Simulation summary

the reaction MoO(CH3)Cl3* + H* → MoOCl3* + CH4* on Mo(321) by optB88-vdW//rev-vdW-DF2 (remark: the same calculation in rev-vdW-DF2 missed its lab check; only an estimate, as no saddle converged; further bonds break past the saddle) → reaction barrier referenced to the separately adsorbed reactants 0.88 eV